Relaxed structures from a DFT study of these cases, among others:
- the reaction 1/2 Cl2(g) → Cl(surface) on initially bare Si0.5Ge0.5(100), with buckled dimers (p(2×2)), after adsorbing 1.6 Cl per nm²
- the reaction Cl(g) → Cl(surface) on initially bare Si0.5Ge0.5(100), with buckled dimers (p(2×2)), after adsorbing 1.6 Cl per nm²
- the reaction HCl(g) → Cl(surface) + 1/2 H2(g) on initially bare Si0.5Ge0.5(100), with buckled dimers (p(2×2)), after adsorbing 1.6 Cl per nm²
- the removal of one surface atom as SiCl(g) on initially bare Si0.5Ge0.5(100), with buckled dimers (p(2×2)), after adsorbing 1.6 Cl per nm²
- the removal of one surface atom as Si(g) on bare Si0.5Ge0.5(100), with buckled dimers (p(2×2))
- the removal of one surface atom as Ge(g) on bare Si0.5Ge0.5(100), with buckled dimers (p(2×2))
- the reaction 1/2 Cl2(g) → Cl(surface) on initially bare Si0.5Ge0.5(100), with buckled dimers (p(2×2)), after adsorbing 3.3 Cl per nm²
- the reaction Cl(g) → Cl(surface) on initially bare Si0.5Ge0.5(100), with buckled dimers (p(2×2)), after adsorbing 3.3 Cl per nm²

They can include metastable forms and reference structures, such as a clean host or a free molecule. Learned potentials proposed many of the starting structures, and made any amorphous part.

The surface at one coverage (Cl16Ge28H16Si28), relaxed in r2SCAN+rVV10 with the first 32 atoms held:
88
Lattice="11.0667 0 0 0 11.0667 0 0 0 29" pbc="T T F"
H 3.598 0.842 2.015
H 9.121 0.841 2.005
H 4.704 1.916 2.021
H 10.257 1.954 2.036
H 0.807 3.582 2.037
H 6.372 3.599 2.016
H 1.93 4.685 2.029
H 7.483 4.721 2.046
H 9.133 6.326 2.044
H 3.584 6.371 2
H 4.724 7.489 2.036
H 10.237 7.505 2.044
H 0.831 9.102 2.049
H 6.342 9.119 2.042
H 1.928 10.234 2.016
H 7.467 10.225 2.018
Ge 2.767 0 2.959
Ge 8.3 0 2.959
Si 0 2.767 2.959
Ge 5.533 2.767 2.959
Ge 2.767 5.533 2.959
Si 8.3 5.533 2.959
Si 0 8.3 2.959
Si 5.533 8.3 2.959
Si 1.383 1.383 4.343
Ge 6.917 1.383 4.343
Si 4.15 4.15 4.343
Ge 9.683 4.15 4.343
Si 1.383 6.917 4.343
Si 6.917 6.917 4.343
Ge 4.15 9.683 4.343
Ge 9.683 9.683 4.343
Si 5.555 0.01 5.745
Si 2.794 2.752 5.697
Ge 5.537 5.519 5.711
Si 0.006 5.573 5.729
Ge 2.731 8.28 5.719
Si 8.292 8.297 5.722
Ge 0.039 11.045 5.716
Ge 8.243 2.81 5.763
Si 9.695 1.397 6.956
Si 1.373 4.12 6.98
Ge 4.129 6.897 7.128
Si 1.389 9.632 7.118
Ge 6.972 9.724 7.146
Ge 4.201 1.376 7.183
Si 6.859 4.196 7.18
Ge 9.652 6.959 7.189
Si 11.04 2.74 8.238
Si 5.527 8.323 8.437
Si 2.739 10.996 8.438
Ge 8.496 0.1 8.529
Ge 2.703 5.407 8.454
Si 8.226 5.539 8.535
Ge 5.599 2.795 8.724
Ge 0.029 8.357 8.684
Ge 1.077 1.143 9.659
Ge 9.468 3.829 9.691
Si 6.709 6.854 9.819
Si 4.016 9.535 9.767
Si 10.393 10.419 9.793
Ge 7.666 1.956 9.899
Ge 1.267 6.649 9.988
Ge 3.918 4.026 10.105
Cl 7.761 8.173 11.028
Cl 5.023 10.919 10.968
Si 4.875 6.018 11.119
Ge 3.158 7.713 11.136
Ge 0.199 4.692 11.226
Ge 1.963 2.849 11.304
Cl 9.869 10.407 11.777
Si 7.616 1.764 12.283
Cl 6.187 3.145 12.73
Cl 9.417 2.418 13.015
Cl 10.728 7.676 13.028
Cl 1.818 10.215 13.039
Cl 8.316 5.557 13.058
Cl 5.353 6.107 13.127
Si 10.329 5.686 13.214
Cl 7.226 0.134 13.428
Si 3.052 8.608 13.354
Si 2.444 2.503 13.676
Cl 4.872 9.24 13.99
Cl 4.008 1.337 14.22
Cl 2.895 4.399 14.262
Cl 0.881 1.85 14.806
Cl 2.335 7.548 14.937
Cl 10.779 5.104 15.107
